First-principles data

Tl3YAs2O6 (space group P-3m1) by HSE06 -> theoretical band gap 3.5 eV
C28H26N4NiO10 (space group P-1) by HSE06 -> theoretical band gap 3.6 eV
Rb2TlCl3 (space group Immm) by r2SCAN+rVV10 -> theoretical band gap 4.3 eV
SiO2 (space group Pna21) by r2SCAN -> theoretical band gap 6.5 eV [observed: SiO2 (amorphous, fused silica): band gap 9.0 eV (298 K)]
LiTa3O8 (space group P21/c) by GW (G₀W₀@r2SCAN) -> theoretical band gap 5.7 eV
Ca2Hf3O8 (space group C2/m) by HSE06 -> theoretical band gap 5.8 eV
RbFe(SO4)2 (space group C2/m) by HSE06 -> theoretical band gap 3.7 eV
Li3AgSe2 (space group Ibam) by HSE06 -> theoretical band gap 3.1 eV
Mg2Pd3Al9 (space group C2/c) by r2SCAN -> theoretical band gap 0.0 eV
Cs3Pb2CuF9 (space group C2/m) by r2SCAN -> theoretical band gap 1.0 eV
K2HgPt(CN)6·2H2O (space group P21/c) by HSE06 -> theoretical band gap 3.8 eV
Cs3Pr2TbTe6 (space group C2/m) by HSE06 (remark: 4f levels left out) -> theoretical band gap 1.9 eV
Fr2MgF4 (space group I4/mmm) by HSE06 -> theoretical band gap 7.5 eV
AuF4 (space group Fdd2) by HSE06 -> theoretical band gap 2.0 eV
Sr3InO (space group C2/c) by HSE06 -> theoretical band gap 0.0 eV
CdPH (space group Ama2) by HSE06 -> theoretical band gap 0.8 eV